DFT results

r2SCAN+rVV10 gives the band of the Si-O stretch of OH bonded to Si (mixed with the motion of the slab's own bonds; bend of OH bonded to Si; the 2nd highest in wavenumber of 3 such; 2 modes per cell) at the reacting site after the step O-H* + Si(nPr)(OMe)3 → O-Si(OMe)3* + C3H8 on hydroxylated (101) face of α-cristobalite SiO2 with 4.9 OH nm⁻² present as single silanols (cell area 1.6 nm²) (remark: such values missed their lab check in r2SCAN+rVV10; the product may have lower forms) a harmonic wavenumber of the lowest mode in the band of 957 cm^-1, a highest harmonic frequency in the band of 971 cm^-1, a harmonic vibrational wavenumber for light polarised along the surface normal of 957 cm^-1 and an infrared absorption wavenumber (harmonic approx., in-plane field) of 965 cm^-1. r2SCAN+rVV10 gives the band of the rock of NH2 bonded to Si (2 modes per cell) at the reacting site after the step N-H* + SiMe3(NMe2) → N-SiMe3* + HNMe2 on Si(100)-(2×1), with one NH2 and one H on each dimer, and every NH2 on the same side of the row (1.2 nm² cell) (remark: the product may have lower forms) a harmonic wavenumber of the lowest mode in the band of 867 cm^-1 and a highest harmonic frequency in the band of 874 cm^-1.